First-principles data

r2SCAN+rVV10 run on tetragonal Cs2Hg2SnI4 (cesium mercury tin iodide) in I4/mmm finished: states at the Fermi level = 0.019 per eV per atom